Computed values

Crystal & Case & Theory & Remark & Result \\
\hline
hydroxylated α-cristobalite SiO₂(101) surface with a single-silanol density of 4.9 OH/nm² & etch step (*O)2(*S)SiF + HF(g) + HF(g) → (*O)(*S)SiF2 + *OH + HF(g) (HF breaking the Si-O back bond, with a second HF as the proton's relay; S in place of one of the site's O neighbours), lateral cell area of 1.63 nm² & r2SCAN+rVV10 & not checked against measurements & co-adsorption energy of both molecules before reaction (negative if bound) -1.36 eV; reaction energy from the separated reactants to the separated products 0.09 eV; energy of reaction at the most favorable site found, from isolated reactants to desorbed products -0.34 eV; final-state energy before desorption, relative to the separated reactants -0.56 eV \\
CH₃-terminated Si(111) (one CH₃ per top-layer Si) & etch step (*Si)3Si(CH3) + HF(g) + HF(g) → (*Si)2SiF(CH3) + *SiH + HF(g) (HF breaking the Si-Si back bond, with a second HF as the proton's relay), periodic slab with a lateral area of 1.15 nm² & HSE06-D3(BJ)//r2SCAN+rVV10 & not checked against measurements & co-adsorption energy of the two reactant molecules (negative if bound) -0.45 eV; reaction energy from separated reactants to separated products 0.32 eV; energy of reaction for the most favourable site examined, with reactants and products at infinite separation 0.17 eV; adsorbed product complex energy with respect to the isolated reactants 0.05 eV \\